tetragonal Bi2FeAlO6 (P4/mmm) / DFT-PBE / average volume per atom 11.1 A^3/atom